Q: What does RPBE on r2SCAN geometries give for antimony diffusion via vacancies in V<sub>2</sub>N (space group P-31m) (occupying the V lattice site, associated with a missing V atom) (remark: the same calculation in r2SCAN missed its lab check)?
A: The Q at fixed vacancy concentration is 1.94 eV.

Q: What does RPBE on r2SCAN geometries give for copper diffusion via vacancies in Pd<sub>2</sub>Si (space group P-62m) (occupying the Pd lattice site, associated with a missing Pd atom) (remark: the same calculation in r2SCAN missed its lab check)?
A: The Q at fixed vacancy concentration is 0.78 eV.

Task: estimate the r2SCAN meta-GGA result for K migration by the vacancy mechanism in W2C (space group P-31m) (on W's site, paired with a vacancy of W) (remark: this method missed its lab check).
Answer: Q at fixed vacancy concentration 2.60 eV

Task: estimate the optB86b-vdW on r2SCAN geometries result for gold diffusion via vacancies in NbSi<sub>2</sub> (space group P6<sub>2</sub>22) (occupying the Si lattice site, associated with a missing Si atom) (remark: the same calculation in r2SCAN missed its lab check).
Answer: Q at fixed vacancy concentration 0.62 eV

Task: estimate the RPBE on r2SCAN geometries result for rhenium diffusion via vacancies in RuAl (space group Pm-3m) (occupying the Al lattice site, associated with a missing Al atom) (remark: the same calculation in r2SCAN missed its lab check; the vacancy wasn't relaxed in its final electronic state).
Answer: Q at fixed vacancy concentration 4.19 eV

Q: What does PBEsol on r2SCAN geometries give for Ru migration by the vacancy mechanism in IrAl (space group Pm-3m) (starting from Ru on Al's site and a vacancy of Al, whose lowest pair has Ru moved to Ir's site) (remark: the same calculation in r2SCAN missed its lab check; an upper bound)?
A: The Q at fixed vacancy concentration is 2.01 eV.

Task: estimate the r2SCAN meta-GGA result for Co migration by the vacancy mechanism in OsAl (space group Pm-3m) (on Al's site, paired with a vacancy of Al) (remark: this method missed its lab check; an upper bound).
Answer: Q at fixed vacancy concentration 3.90 eV

Q: What does PBEsol on r2SCAN geometries give for Ni migration by the vacancy mechanism in MoC (space group P-6m2) (on C's site, paired with a vacancy of C) (remark: the same calculation in r2SCAN missed its lab check)?
A: The Q at fixed vacancy concentration is 1.56 eV.